{"formula": "Sr3SiO5 (tristrontium silicate)", "sg": "P4/ncc", "xc": "an estimate of Ce³⁺'s light (r2SCAN+U ΔSCF and a learned potential's force constants, scaled to measurement)", "estimated E_em (Ce³⁺, 5d→4f) [eV]": 2.58}
{"formula": "LaN4PZn2", "sg": "I-42m", "xc": "an estimate of Ce³⁺'s light (r2SCAN+U ΔSCF and a learned potential's force constants, scaled to measurement)", "estimated E_em (Ce³⁺, 5d→4f) [eV]": 2.72}